DFT results

At the r²SCAN+rVV10 on rescaled r²SCAN geometries level, C at a vacancy trap site in Mo in Im-3m, no. 229 (remark: not checked against measurements) shows a log₁₀(N_vac/N_host) for a trapped C fraction of 0.5 at T = 100 °C of -23.9, a log₁₀(N_vac/N_host) for a trapped C fraction of 0.5 at T = 400 °C of -13.4 and a log₁₀(N_vac/N_host) for a trapped C fraction of 0.5 at T = 800 °C of -8.6.
At the r²SCAN+rVV10 on rescaled r²SCAN geometries level, the V_Si–C complex in Ni3Si in Pm-3m, no. 221 (remark: not checked against measurements) shows a log₁₀(N_vac/N_host) for a trapped C fraction of 0.5 at T = 100 °C of -15.0, a log₁₀(N_vac/N_host) for a trapped C fraction of 0.5 at T = 400 °C of -9.2 and a log₁₀(N_vac/N_host) for a trapped C fraction of 0.5 at T = 800 °C of -6.5.
According to r²SCAN+rVV10 on rescaled r²SCAN geometries, the V_Ni–C complex in Ni2Al3 in P-3m1, no. 164 (remark: not checked against measurements) has a log₁₀(N_vac/N_host) for a trapped C fraction of 0.5 at T = 100 °C of -16.1, a log₁₀(N_vac/N_host) for a trapped C fraction of 0.5 at T = 400 °C of -9.1 and a log₁₀(N_vac/N_host) for a trapped C fraction of 0.5 at T = 800 °C of -5.9.
According to DFT (r2SCAN), C trapped at a vacancy of Co in CoAl in Pm-3m (remark: not checked against measurements; run without spin, though r2SCAN would give the crystal moments) has a log₁₀(N_vac/N_host) for a trapped C fraction of 0.5 at T = 100 °C of -6.6, a log₁₀(N_vac/N_host) for a trapped C fraction of 0.5 at T = 400 °C of -4.1 and a log₁₀(N_vac/N_host) for a trapped C fraction of 0.5 at T = 800 °C of -3.0.
According to r²SCAN+rVV10 on rescaled r²SCAN geometries, the V_Zr–C complex in ZrN in Fm-3m, no. 225 (remark: not checked against measurements) has a log₁₀(N_vac/N_host) for a trapped C fraction of 0.5 at T = 100 °C of -12.7, a log₁₀(N_vac/N_host) for a trapped C fraction of 0.5 at T = 400 °C of -7.0 and a log₁₀(N_vac/N_host) for a trapped C fraction of 0.5 at T = 800 °C of -4.4.
According to DFT (r2SCAN), the V_Si–C complex in RuSi in Pm-3m, no. 221 (remark: not checked against measurements) has a log₁₀(N_vac/N_host) for a trapped C fraction of 0.5 at T = 100 °C of -12.1, a log₁₀(N_vac/N_host) for a trapped C fraction of 0.5 at T = 400 °C of -7.0 and a log₁₀(N_vac/N_host) for a trapped C fraction of 0.5 at T = 800 °C of -4.7.
At the DFT (r2SCAN) level, C trapped at a vacancy in Pd in Fm-3m (remark: not checked against measurements; run without spin, though r2SCAN would give the crystal moments; a site further from the vacancy may bind it more) shows a log₁₀(N_vac/N_host) for a trapped C fraction of 0.5 at T = 100 °C of -1.3, a log₁₀(N_vac/N_host) for a trapped C fraction of 0.5 at T = 400 °C of -1.0 and a log₁₀(N_vac/N_host) for a trapped C fraction of 0.5 at T = 800 °C of -0.9.
At the r²SCAN+rVV10 on rescaled r²SCAN geometries level, C trapped at a vacancy of Pt in PtAl2 in Fm-3m (remark: not checked against measurements; a lower, broken-up form of the interstitial isn't counted) shows a log₁₀(N_vac/N_host) for a trapped C fraction of 0.5 at T = 100 °C of -39.8, a log₁₀(N_vac/N_host) for a trapped C fraction of 0.5 at T = 400 °C of -22.5 and a log₁₀(N_vac/N_host) for a trapped C fraction of 0.5 at T = 800 °C of -14.5.